Calculated properties

* Na3AgIn2 (space group Fd-3m), r2SCAN structure: r2SCAN+SOC + Boltzmann transport with a constant relaxation time (remark: the same calculation in r2SCAN missed its lab check on Hall coefficients for a constant mean free path; may not be converged) ordinary R$_H$ (295 K, B → 0) 17.2 ×10⁻¹⁰ m³/C
* BiReO$_4$ (space group Cmcm, no. 63), relaxed using the r2SCAN functional, a the shortest axis and b the longest: HSE06 + Boltzmann transport with a constant relaxation time (remark: the same calculation in r2SCAN missed its lab check on Hall coefficients for a constant mean free path; the mean Hall coefficient's sign depends on the scattering that is assumed; so anisotropic that a polycrystal's value can lie far from the mean; numerically unsure, as it hardly conducts in one direction) ordinary low-field Hall coefficient R$_H$ for B ∥ a at 295 K (negative for electrons) 1.59 ×10⁻¹⁰ m³/C, low-field ordinary Hall constant at 295 K for a field applied along the b direction (positive if hole-like) 0.297 ×10⁻¹⁰ m³/C, initial slope dρ_H/dB of the ordinary Hall resistivity at 295 K for B ∥ c (negative if electron-like) -0.532 ×10⁻¹⁰ m³/C, low-field ordinary Hall constant at 295 K, averaged over field directions (positive if hole-like) 0.451 ×10⁻¹⁰ m³/C
* YRh$_2$B$_2$C (space group I4/mmm, no. 139), crystal structure from r2SCAN: r2SCAN + Boltzmann transport with a constant mean free path (remark: this method missed its lab check) ordinary low-field Hall coefficient R$_H$ for B ∥ a at 295 K (negative for electrons) 2.39 ×10⁻¹⁰ m³/C, initial slope dρ_H/dB of the ordinary Hall resistivity at 295 K for B ∥ c (negative if electron-like) 3.11 ×10⁻¹⁰ m³/C, low-field ordinary Hall constant at 295 K, averaged over field directions (positive if hole-like) 2.63 ×10⁻¹⁰ m³/C
* YPdIn (space group P$\bar{6}$2m, no. 189), crystal structure from r2SCAN: r2SCAN + Boltzmann transport with a constant relaxation time (remark: this method missed its lab check on Hall coefficients for a constant mean free path; may not be converged; so anisotropic that a polycrystal's value can lie far from the mean) ordinary low-field Hall coefficient R$_H$ for B ∥ a at 295 K (negative for electrons) 1.80 ×10⁻¹⁰ m³/C, initial slope dρ_H/dB of the ordinary Hall resistivity at 295 K for B ∥ c (negative if electron-like) 13.2 ×10⁻¹⁰ m³/C, low-field ordinary Hall constant at 295 K, averaged over field directions (positive if hole-like) 5.61 ×10⁻¹⁰ m³/C
* Y$_2$Ni$_2$Ga (space group Immm, no. 71), r2SCAN-optimized geometry with lattice parameters a < b < c: HSE06 + Boltzmann transport with a constant mean free path (remark: the same calculation in r2SCAN missed its lab check; a component's sign depends on the scattering that is assumed; so anisotropic that a polycrystal's value can lie far from the mean) ordinary low-field Hall coefficient R$_H$ for B ∥ a at 295 K (negative for electrons) -2.98 ×10⁻¹⁰ m³/C, low-field ordinary Hall constant at 295 K for a field applied along the b direction (positive if hole-like) 3.56 ×10⁻¹⁰ m³/C, initial slope dρ_H/dB of the ordinary Hall resistivity at 295 K for B ∥ c (negative if electron-like) 4.35 ×10⁻¹⁰ m³/C, low-field ordinary Hall constant at 295 K, averaged over field directions (positive if hole-like) 1.64 ×10⁻¹⁰ m³/C
* La$_2$InGe$_2$ (space group P4/mbm, no. 127), crystal structure from r2SCAN: LAK + Boltzmann transport with a constant mean free path (remark: the same calculation in r2SCAN missed its lab check; the mean Hall coefficient's sign depends on the scattering that is assumed; so anisotropic that a polycrystal's value can lie far from the mean) ordinary low-field Hall coefficient R$_H$ for B ∥ a at 295 K (negative for electrons) -0.989 ×10⁻¹⁰ m³/C, initial slope dρ_H/dB of the ordinary Hall resistivity at 295 K for B ∥ c (negative if electron-like) 5.73 ×10⁻¹⁰ m³/C, low-field ordinary Hall constant at 295 K, averaged over field directions (positive if hole-like) 1.25 ×10⁻¹⁰ m³/C
* ZrCd (space group P4/nmm, no. 129), crystal structure from r2SCAN: HSE06 + Boltzmann transport with a constant relaxation time (remark: the same calculation in r2SCAN missed its lab check on Hall coefficients for a constant mean free path; a component's sign depends on the scattering that is assumed) ordinary low-field Hall coefficient R$_H$ for B ∥ a at 295 K (negative for electrons) 7.05 ×10⁻¹⁰ m³/C, initial slope dρ_H/dB of the ordinary Hall resistivity at 295 K for B ∥ c (negative if electron-like) -0.100 ×10⁻¹⁰ m³/C, low-field ordinary Hall constant at 295 K, averaged over field directions (positive if hole-like) 4.66 ×10⁻¹⁰ m³/C
* Zr$_5$Sn$_3$ (space group P6$_3$/mcm, no. 193), crystal structure from r2SCAN: LAK + Boltzmann transport with a constant mean free path (remark: the same calculation in r2SCAN missed its lab check; a component's sign depends on the scattering that is assumed) ordinary low-field Hall coefficient R$_H$ for B ∥ a at 295 K (negative for electrons) -0.558 ×10⁻¹⁰ m³/C, initial slope dρ_H/dB of the ordinary Hall resistivity at 295 K for B ∥ c (negative if electron-like) 9.20 ×10⁻¹⁰ m³/C, low-field ordinary Hall constant at 295 K, averaged over field directions (positive if hole-like) 2.69 ×10⁻¹⁰ m³/C